First-principles data

| crystal | symmetry | case | theory | remark | distance between the Ru-Al neighbours that the load stretches most (at 21% shear strain) [Å] | distance between the Ru-Al neighbours that the load stretches most (at 24.5% shear strain) [Å] | distance between the Ru-Al neighbours that the load stretches most (at 28% shear strain) [Å] | distance between the Ru-Al neighbours that the load stretches most (at 31.5% shear strain) [Å] |
|---|---|---|---|---|---|---|---|---|
| RuAl | Pm-3m | under a constant hydrostatic pressure of 8 GPa, in shear on (110) along [001], other stresses relaxed, stress and strain counted from the hydrostatic state | DFT-r2SCAN | run without spin, though a magnetic state lies lower at the highest stress; past the first instability in r2SCAN | 2.895 | 2.962 | 3.029 | 3.095 |